Simulation summary

PBEsol run on lonsdaleite Ge(10-10), 10.4 Å slab, dangling bonds saturated with H finished: distance between the slab's top and bottom atomic planes, not counting H = 7.984 Å, minimum pair distance r_min (H atoms omitted) = 2.443 Å
PBE run on trigonal SiGe(11-20) [P-3m1, No. 164], 11.9 Å slab, dangling bonds saturated with H finished: distance between the slab's top and bottom atomic planes, not counting H = 10.00 Å, minimum pair distance r_min (H atoms omitted) = 2.365 Å
PBEsol run on diamond cubic Si [Fd-3m], (111) surface, 6.3 Å film, hydrogen-capped finished: distance between the slab's top and bottom atomic planes, not counting H = 3.864 Å, minimum pair distance r_min (H atoms omitted) = 2.344 Å
PBE run on SnGe3 [P3m1], (11-20) surface, 8.4 Å film, hydrogen-capped finished: distance between the slab's top and bottom atomic planes, not counting H = 6.494 Å, minimum pair distance r_min (H atoms omitted) = 2.484 Å
PBEsol run on trigonal GeSi3(11-20) [P3m1, No. 156], 3.9 Å slab, dangling bonds saturated with H finished: distance between the slab's top and bottom atomic planes, not counting H = 1.944 Å, minimum pair distance r_min (H atoms omitted) = 2.340 Å
PBE run on wurtzite SiC(11-20), 7.7 Å slab, dangling bonds saturated with H finished: distance between the slab's top and bottom atomic planes, not counting H = 6.146 Å, minimum pair distance r_min (H atoms omitted) = 1.876 Å
PBE run on orthorhombic SnSi(100) [Pmma, No. 51], 8.4 Å slab, dangling bonds saturated with H finished: distance between the slab's top and bottom atomic planes, not counting H = 6.498 Å, minimum pair distance r_min (H atoms omitted) = 2.364 Å
PBEsol run on SnSiGe2 [R3m], (11-20) surface, 6.2 Å film, hydrogen-capped finished: distance between the slab's top and bottom atomic planes, not counting H = 4.275 Å, minimum pair distance r_min (H atoms omitted) = 2.389 Å